Relaxed structures from a DFT study of SiH2Cl adsorbed on Si-terminated NiSi2(111) precovered with 5.2 CH2CHCH2 per nm²

They can include metastable forms and reference structures, such as a clean host or a free molecule. Learned potentials proposed many of the starting structures, and made any amorphous part.

A slab (C18ClH32Ni36Si73), relaxed in rev-vdW-DF2 with the first 54 atoms held:
160
Lattice="11.5344 0 0 -5.7672 9.9891 0 0 0 30" pbc="T T F"
Si 0 2.22 6
Si 3.845 2.22 6
Si 7.69 2.22 6
Si -1.922 5.55 6
Si 1.922 5.55 6
Si 5.767 5.55 6
Si -3.845 8.879 6
Si 0 8.879 6
Si 3.845 8.879 6
Ni 1.922 1.11 6.785
Ni 5.767 1.11 6.785
Ni 9.612 1.11 6.785
Ni 0 4.44 6.785
Ni 3.845 4.44 6.785
Ni 7.69 4.44 6.785
Ni -1.922 7.769 6.785
Ni 1.922 7.769 6.785
Ni 5.767 7.769 6.785
Si 0 0 7.57
Si 3.845 0 7.57
Si 7.69 0 7.57
Si -1.922 3.33 7.57
Si 1.922 3.33 7.57
Si 5.767 3.33 7.57
Si -3.845 6.659 7.57
Si 0 6.659 7.57
Si 3.845 6.659 7.57
Si 1.922 1.11 9.139
Si 5.767 1.11 9.139
Si 9.612 1.11 9.139
Si 0 4.44 9.139
Si 3.845 4.44 9.139
Si 7.69 4.44 9.139
Si -1.922 7.769 9.139
Si 1.922 7.769 9.139
Si 5.767 7.769 9.139
Ni 0 0 9.924
Ni 3.845 0 9.924
Ni 7.69 0 9.924
Ni -1.922 3.33 9.924
Ni 1.922 3.33 9.924
Ni 5.767 3.33 9.924
Ni -3.845 6.659 9.924
Ni 0 6.659 9.924
Ni 3.845 6.659 9.924
Si 0 2.22 10.709
Si 3.845 2.22 10.709
Si 7.69 2.22 10.709
Si -1.922 5.55 10.709
Si 1.922 5.55 10.709
Si 5.767 5.55 10.709
Si -3.845 8.879 10.709
Si 0 8.879 10.709
Si 3.845 8.879 10.709
Si -1.907 3.303 12.282
Si 1.96 3.303 12.282
Si 5.801 3.35 12.295
Si 0.022 6.647 12.286
Si -3.817 6.661 12.29
Si 3.872 6.654 12.29
Si -5.731 9.95 12.293
Si -1.88 9.984 12.298
Si 1.948 9.974 12.299
Ni 0.029 2.179 13.022
Ni 3.892 2.229 13.033
Ni 7.711 2.214 13.039
Ni -1.908 5.524 13.024
Ni 1.947 5.521 13.009
Ni 3.879 8.862 13.038
Ni 5.799 5.59 13.056
Ni -3.794 8.869 13.056
Ni 0.032 8.851 13.051
Si 0.019 4.411 13.724
Si 1.974 1.103 13.803
Si 5.794 1.087 13.793
Si 9.629 1.076 13.795
Si 3.892 4.446 13.822
Si 7.685 4.438 13.812
Si -1.886 7.735 13.833
Si 1.97 7.744 13.814
Si 5.8 7.796 13.912
Si 0.06 2.147 15.426
Si -1.888 5.455 15.437
Si 1.94 5.478 15.387
Si 3.937 2.24 15.484
Si 7.686 2.184 15.486
Si 5.777 5.646 15.533
Si 0.083 8.792 15.526
Si 3.901 8.821 15.542
Si -3.7 8.881 15.495
Ni 5.801 1.028 16.033
Ni 9.615 1.091 16.031
Ni 0.031 4.353 15.957
Ni 2.031 1.122 16.056
Ni 7.675 4.403 16.062
Ni 3.896 4.478 16.081
Ni -1.837 7.647 16.095
Ni 2.003 7.655 16.063
Ni 5.91 7.912 16.22
Si -1.883 3.281 16.824
Si 1.968 3.333 16.88
Si 5.765 3.303 16.937
Si 0.091 6.531 16.914
Si -3.768 6.582 16.905
Si -1.849 9.902 16.937
Si 1.983 9.913 16.915
Si 0.069 0.145 16.959
Si 3.245 6.194 17.541
C 5.818 7.602 18.276
H -0.478 1.778 18.606
H 4.414 2.319 18.585
C 6.935 6.64 18.623
C 1.824 3.903 18.704
C 0.595 6.177 18.737
C 4.41 7.229 18.677
H -3.325 9.446 18.742
C -0.269 0.71 18.792
C 5.375 2.829 18.785
C 1.943 5.438 18.814
H 3.834 8.156 18.842
H 6.084 8.546 18.751
C -2.253 9.704 18.822
C 1.661 9.68 18.811
H 0.562 9.784 18.848
H -2.241 5.521 18.913
H 6.58 5.63 18.871
Si 9.126 4.043 18.965
H 1.86 8.625 19.048
H 10.3 0.254 19.058
H 6.08 2.052 19.112
H 0.877 3.546 19.139
H 0.671 7.157 19.233
H 3.557 0.701 19.309
H 2.636 3.42 19.271
H -0.19 5.624 19.273
H -1.638 7.65 19.28
H 7.742 3.705 19.358
H -3.964 6.996 19.45
H 8.128 1.628 19.627
H 4.475 4.656 19.609
H 4.428 6.708 19.656
C -1.589 8.676 19.661
C 8.048 0.559 19.848
H 2.372 5.661 19.811
C 0.684 0.602 19.928
H 1.511 1.317 19.927
C 5.162 3.842 19.85
Cl -1.299 3.483 20.678
C -0.998 8.91 20.839
C 8.484 0.122 21.035
H 5.52 9.023 21.026
C -5.196 9.745 20.961
C 5.71 3.804 21.071
H 2.66 9.053 21.306
H -0.924 9.92 21.253
H 6.399 3.008 21.368
H -0.559 8.101 21.425
H 8.924 0.804 21.763
H 5.492 4.573 21.814
H -4.471 9.747 21.776

A slab (C18ClH32Ni36Si73), relaxed in rev-vdW-DF2 with the first 54 atoms held:
160
Lattice="11.5344 0 0 -5.7672 9.9891 0 0 0 30" pbc="T T F"
Si 0 2.22 6
Si 3.845 2.22 6
Si 7.69 2.22 6
Si -1.922 5.55 6
Si 1.922 5.55 6
Si 5.767 5.55 6
Si -3.845 8.879 6
Si 0 8.879 6
Si 3.845 8.879 6
Ni 1.922 1.11 6.785
Ni 5.767 1.11 6.785
Ni 9.612 1.11 6.785
Ni 0 4.44 6.785
Ni 3.845 4.44 6.785
Ni 7.69 4.44 6.785
Ni -1.922 7.769 6.785
Ni 1.922 7.769 6.785
Ni 5.767 7.769 6.785
Si 0 0 7.57
Si 3.845 0 7.57
Si 7.69 0 7.57
Si -1.922 3.33 7.57
Si 1.922 3.33 7.57
Si 5.767 3.33 7.57
Si -3.845 6.659 7.57
Si 0 6.659 7.57
Si 3.845 6.659 7.57
Si 1.922 1.11 9.139
Si 5.767 1.11 9.139
Si 9.612 1.11 9.139
Si 0 4.44 9.139
Si 3.845 4.44 9.139
Si 7.69 4.44 9.139
Si -1.922 7.769 9.139
Si 1.922 7.769 9.139
Si 5.767 7.769 9.139
Ni 0 0 9.924
Ni 3.845 0 9.924
Ni 7.69 0 9.924
Ni -1.922 3.33 9.924
Ni 1.922 3.33 9.924
Ni 5.767 3.33 9.924
Ni -3.845 6.659 9.924
Ni 0 6.659 9.924
Ni 3.845 6.659 9.924
Si 0 2.22 10.709
Si 3.845 2.22 10.709
Si 7.69 2.22 10.709
Si -1.922 5.55 10.709
Si 1.922 5.55 10.709
Si 5.767 5.55 10.709
Si -3.845 8.879 10.709
Si 0 8.879 10.709
Si 3.845 8.879 10.709
Si -1.906 3.304 12.283
Si 1.96 3.305 12.283
Si 5.802 3.347 12.295
Si 0.023 6.648 12.286
Si -3.816 6.661 12.289
Si 3.874 6.654 12.29
Si -5.729 9.953 12.293
Si -1.879 9.985 12.298
Si 1.949 9.974 12.3
Ni 0.029 2.181 13.024
Ni 3.891 2.229 13.035
Ni 7.711 2.212 13.04
Ni -1.907 5.525 13.025
Ni 1.949 5.524 13.008
Ni 3.883 8.863 13.04
Ni 5.802 5.587 13.053
Ni -3.792 8.87 13.053
Ni 0.033 8.851 13.05
Si 0.022 4.413 13.726
Si 1.972 1.103 13.804
Si 5.793 1.086 13.796
Si 9.631 1.077 13.796
Si 3.892 4.447 13.823
Si 7.687 4.436 13.81
Si -1.885 7.736 13.835
Si 1.97 7.746 13.811
Si 5.804 7.793 13.908
Si 0.055 2.149 15.435
Si -1.886 5.456 15.436
Si 1.942 5.482 15.387
Si 3.93 2.242 15.489
Si 7.683 2.179 15.489
Si 5.783 5.639 15.527
Si 0.081 8.792 15.525
Si 3.908 8.822 15.545
Si -3.7 8.887 15.489
Ni 5.793 1.026 16.037
Ni 9.614 1.093 16.033
Ni 0.033 4.359 15.959
Ni 2.019 1.126 16.056
Ni 7.679 4.395 16.058
Ni 3.899 4.483 16.083
Ni -1.838 7.651 16.098
Ni 2.006 7.661 16.059
Ni 5.92 7.898 16.212
Si -1.875 3.279 16.828
Si 1.97 3.345 16.883
Si 5.764 3.299 16.939
Si 0.092 6.538 16.913
Si -3.759 6.573 16.899
Si -1.863 9.907 16.939
Si 1.977 9.915 16.914
Si 0.052 0.13 16.969
Si 3.256 6.214 17.537
C 5.854 7.562 18.258
H 4.405 2.325 18.586
C 6.949 6.583 18.617
H 0.02 1.796 18.704
C 1.837 3.931 18.706
C 0.6 6.196 18.737
C 4.438 7.246 18.669
H 6.162 8.509 18.7
H -3.379 9.44 18.723
C -0.274 0.739 18.806
C 5.37 2.826 18.787
C 1.953 5.466 18.813
H 6.58 5.572 18.835
H 3.893 8.196 18.809
C -2.319 9.739 18.817
C 1.677 9.664 18.811
H 10.16 0.729 18.852
H -2.228 5.512 18.918
H 0.575 9.734 18.857
Si 9.143 4.034 18.972
H 1.912 8.614 19.036
H 6.066 2.041 19.112
H 0.894 3.581 19.155
H 0.667 7.177 19.23
H 3.436 0.748 19.279
H 2.652 3.448 19.27
H -0.181 5.638 19.273
H -1.635 7.719 19.334
H 7.757 3.693 19.361
H -3.959 6.915 19.46
H 4.492 4.662 19.618
H 8.051 1.627 19.668
H 4.434 6.741 19.657
C -1.62 8.757 19.684
H 2.381 5.69 19.811
C 8.042 0.549 19.855
C 5.167 3.836 19.857
C 0.239 0.186 20.092
H 5.53 9.254 20.445
H 1.618 1.716 20.624
Cl -1.285 3.477 20.682
C -1.027 9.047 20.849
C 1.137 0.772 20.891
C 8.53 0.104 21.02
C 5.71 3.784 21.08
H 4.78 0.082 21.231
H 2.772 9.026 21.262
H 6.386 2.976 21.374
H -0.553 8.273 21.455
H 1.42 0.327 21.846
H 8.949 0.789 21.758
H 5.501 4.551 21.827

A slab (C18ClH32Ni36Si73), relaxed in rev-vdW-DF2 with the first 54 atoms held:
160
Lattice="11.5344 0 0 -5.7672 9.9891 0 0 0 30" pbc="T T F"
Si 0 2.22 6
Si 3.845 2.22 6
Si 7.69 2.22 6
Si -1.922 5.55 6
Si 1.922 5.55 6
Si 5.767 5.55 6
Si -3.845 8.879 6
Si 0 8.879 6
Si 3.845 8.879 6
Ni 1.922 1.11 6.785
Ni 5.767 1.11 6.785
Ni 9.612 1.11 6.785
Ni 0 4.44 6.785
Ni 3.845 4.44 6.785
Ni 7.69 4.44 6.785
Ni -1.922 7.769 6.785
Ni 1.922 7.769 6.785
Ni 5.767 7.769 6.785
Si 0 0 7.57
Si 3.845 0 7.57
Si 7.69 0 7.57
Si -1.922 3.33 7.57
Si 1.922 3.33 7.57
Si 5.767 3.33 7.57
Si -3.845 6.659 7.57
Si 0 6.659 7.57
Si 3.845 6.659 7.57
Si 1.922 1.11 9.139
Si 5.767 1.11 9.139
Si 9.612 1.11 9.139
Si 0 4.44 9.139
Si 3.845 4.44 9.139
Si 7.69 4.44 9.139
Si -1.922 7.769 9.139
Si 1.922 7.769 9.139
Si 5.767 7.769 9.139
Ni 0 0 9.924
Ni 3.845 0 9.924
Ni 7.69 0 9.924
Ni -1.922 3.33 9.924
Ni 1.922 3.33 9.924
Ni 5.767 3.33 9.924
Ni -3.845 6.659 9.924
Ni 0 6.659 9.924
Ni 3.845 6.659 9.924
Si 0 2.22 10.709
Si 3.845 2.22 10.709
Si 7.69 2.22 10.709
Si -1.922 5.55 10.709
Si 1.922 5.55 10.709
Si 5.767 5.55 10.709
Si -3.845 8.879 10.709
Si 0 8.879 10.709
Si 3.845 8.879 10.709
Si -1.905 3.307 12.284
Si 1.963 3.309 12.282
Si 5.808 3.344 12.293
Si -3.826 6.656 12.291
Si 0.012 6.655 12.287
Si 3.867 6.66 12.29
Si -5.732 9.951 12.294
Si -1.878 9.974 12.297
Si 1.951 9.983 12.304
Ni 0.036 2.183 13.019
Ni 3.897 2.215 13.021
Ni -1.922 5.527 13.033
Ni 1.935 5.537 13
Ni 5.791 5.579 13.044
Ni 3.878 8.866 13.041
Ni 7.719 2.226 13.055
Ni -3.799 8.862 13.053
Ni 0.04 8.857 13.057
Si 0.012 4.415 13.71
Si 1.978 1.096 13.796
Si 5.805 1.092 13.802
Si 9.637 1.08 13.795
Si 3.878 4.439 13.781
Si -1.885 7.742 13.825
Si 1.973 7.752 13.849
Si 7.671 4.448 13.857
Si 5.798 7.785 13.903
Si 0.089 2.136 15.428
Si 1.918 5.486 15.364
Si 3.959 2.208 15.473
Si 7.723 2.209 15.511
Si -1.902 5.469 15.45
Si 5.746 5.621 15.527
Si 0.096 8.814 15.533
Si -3.714 8.855 15.505
Si 3.907 8.816 15.559
Ni 0.016 4.352 15.939
Ni 5.846 1.048 16.044
Ni 2.055 1.098 16.044
Ni 9.657 1.085 16.03
Ni 3.839 4.432 16.019
Ni 7.66 4.439 16.123
Ni -1.824 7.668 16.081
Ni 2.006 7.669 16.115
Ni 5.886 7.865 16.202
Si -1.867 3.28 16.833
Si 1.95 3.312 16.856
Si 0.066 6.536 16.893
Si -3.758 6.618 16.947
Si -1.821 9.918 16.935
Si 2.014 9.915 16.937
Si 0.111 0.11 16.959
Si 5.737 3.332 16.967
Si 3.137 6.152 17.52
C 5.691 7.49 18.232
H 4.279 2.393 18.529
H 5.187 5.452 18.569
C 4.689 6.433 18.576
H -0.05 1.765 18.707
C 1.747 3.867 18.682
C 0.503 6.131 18.716
C 7.095 7.111 18.67
H 5.343 8.424 18.674
C -0.167 0.675 18.81
C 5.273 2.789 18.799
C 1.851 5.399 18.797
C -2.107 9.802 18.841
C 7.62 0.023 18.863
H 10.288 0.493 18.945
H -3.205 9.709 18.859
H 5.92 1.923 18.986
Si 9.032 3.9 18.986
H -3.864 7.968 19.038
H 0.763 9.874 18.997
H 0.794 3.507 19.097
H -2.419 5.384 19.081
H 7.866 1.052 19.177
H -0.301 5.564 19.209
H 0.569 7.1 19.232
H 3.858 0.782 19.317
H 2.549 3.383 19.262
H 7.659 3.436 19.272
H -1.647 7.69 19.257
H 7.124 6.317 19.434
H 2.431 7.968 19.417
H 4.348 6.592 19.62
C -1.502 8.706 19.64
C 2.547 9.012 19.72
H 2.286 5.627 19.79
C 0.544 0.193 20.031
C 5.129 3.581 20.05
H 4.331 4.325 20.081
H 6.17 9.13 20.297
H 1.429 2.012 20.704
Cl -1.433 3.261 20.698
C -0.847 8.878 20.795
C 3.237 9.284 20.833
C 1.261 0.947 20.872
H 9.158 0.319 21.185
H 6.64 2.64 21.224
C 5.838 3.381 21.17
H -0.68 9.874 21.216
H -0.453 8.031 21.359
H 3.683 8.486 21.43
H 1.709 0.512 21.767
H 5.64 3.957 22.074

A slab (C18H30Ni36Si72), relaxed in rev-vdW-DF2 with the first 54 atoms held:
156
Lattice="11.5344 0 0 -5.7672 9.9891 0 0 0 30" pbc="T T F"
Si 0 2.22 6
Si 3.845 2.22 6
Si 7.69 2.22 6
Si -1.922 5.55 6
Si 1.922 5.55 6
Si 5.767 5.55 6
Si -3.845 8.879 6
Si 0 8.879 6
Si 3.845 8.879 6
Ni 1.922 1.11 6.785
Ni 5.767 1.11 6.785
Ni 9.612 1.11 6.785
Ni 0 4.44 6.785
Ni 3.845 4.44 6.785
Ni 7.69 4.44 6.785
Ni -1.922 7.769 6.785
Ni 1.922 7.769 6.785
Ni 5.767 7.769 6.785
Si 0 0 7.57
Si 3.845 0 7.57
Si 7.69 0 7.57
Si -1.922 3.33 7.57
Si 1.922 3.33 7.57
Si 5.767 3.33 7.57
Si -3.845 6.659 7.57
Si 0 6.659 7.57
Si 3.845 6.659 7.57
Si 1.922 1.11 9.139
Si 5.767 1.11 9.139
Si 9.612 1.11 9.139
Si 0 4.44 9.139
Si 3.845 4.44 9.139
Si 7.69 4.44 9.139
Si -1.922 7.769 9.139
Si 1.922 7.769 9.139
Si 5.767 7.769 9.139
Ni 0 0 9.924
Ni 3.845 0 9.924
Ni 7.69 0 9.924
Ni -1.922 3.33 9.924
Ni 1.922 3.33 9.924
Ni 5.767 3.33 9.924
Ni -3.845 6.659 9.924
Ni 0 6.659 9.924
Ni 3.845 6.659 9.924
Si 0 2.22 10.709
Si 3.845 2.22 10.709
Si 7.69 2.22 10.709
Si -1.922 5.55 10.709
Si 1.922 5.55 10.709
Si 5.767 5.55 10.709
Si -3.845 8.879 10.709
Si 0 8.879 10.709
Si 3.845 8.879 10.709
Si -1.907 3.305 12.275
Si 1.956 3.302 12.283
Si 5.8 3.348 12.295
Si 0.019 6.646 12.288
Si 3.87 6.65 12.296
Si -3.82 6.66 12.289
Si -5.73 9.951 12.291
Si -1.878 9.984 12.301
Si 1.953 9.974 12.299
Ni 0.026 2.179 13.015
Ni 3.891 2.225 13.038
Ni 7.712 2.214 13.029
Ni -1.912 5.523 13.015
Ni 1.938 5.519 13.017
Ni 3.884 8.86 13.048
Ni 5.797 5.584 13.062
Ni -3.792 8.871 13.058
Ni 0.036 8.854 13.054
Si 1.963 1.108 13.81
Si 5.803 1.093 13.798
Si 9.631 1.077 13.806
Si 0.012 4.407 13.752
Si 3.887 4.443 13.832
Si 7.685 4.436 13.831
Si -1.885 7.73 13.83
Si 1.972 7.743 13.825
Si 5.806 7.791 13.922
Si 0.035 2.166 15.416
Si -1.884 5.46 15.421
Si 1.94 5.478 15.4
Si 3.935 2.241 15.498
Si 7.7 2.182 15.465
Si 5.788 5.63 15.543
Si 0.097 8.798 15.531
Si -3.695 8.891 15.497
Si 3.923 8.815 15.563
Ni 5.807 1.035 16.038
Ni 9.62 1.091 16.042
Ni 0.024 4.361 15.99
Ni 2.018 1.136 16.059
Ni 7.692 4.391 16.084
Ni 3.893 4.474 16.097
Ni -1.826 7.661 16.09
Ni 2.017 7.658 16.082
Ni 5.936 7.891 16.235
Si -1.91 3.308 16.883
Si 1.957 3.339 16.906
Si 5.777 3.302 16.944
Si 0.09 6.543 16.911
Si -3.735 6.576 16.899
Si -1.847 9.916 16.928
Si 1.996 9.914 16.912
Si 0.073 0.15 16.956
Si 3.241 6.191 17.564
C 5.883 7.527 18.293
H -0.567 1.725 18.635
C 7.029 6.584 18.635
H 4.47 2.35 18.67
C 1.814 3.914 18.736
C 0.554 6.175 18.741
C 4.475 7.148 18.706
H -3.326 9.436 18.73
C -0.291 0.666 18.803
C 5.454 2.834 18.806
C 1.914 5.452 18.839
H 6.14 8.483 18.752
C -2.267 9.742 18.811
C 1.756 9.787 18.823
H 6.715 5.563 18.88
H 3.917 8.077 18.924
H 0.655 9.818 18.907
H 10.306 0.15 19.053
H 6.168 2.045 19.072
H 0.866 3.546 19.167
H -0.255 5.592 19.22
H 2.033 8.773 19.153
H 3.501 0.753 19.269
H 8.28 1.829 19.332
H 2.635 3.442 19.304
H 0.61 7.146 19.257
H -1.599 7.724 19.344
H -3.865 6.955 19.452
C 8.126 0.82 19.736
H 4.502 6.585 19.66
C -1.562 8.767 19.678
H 4.574 4.593 19.777
H 2.333 5.688 19.837
C 0.658 0.582 19.943
H 1.48 1.304 19.937
C 5.359 3.841 19.89
C -0.94 9.069 20.824
C 8.485 0.571 21
C 6.124 3.87 20.988
C -5.22 9.737 20.986
H 5.504 9.007 21.052
H 4.889 0.11 21.189
H 6.912 3.132 21.156
H -0.461 8.299 21.432
H 2.604 9.565 21.44
H 8.923 1.344 21.634
H 5.987 4.637 21.752
H -4.498 9.753 21.804
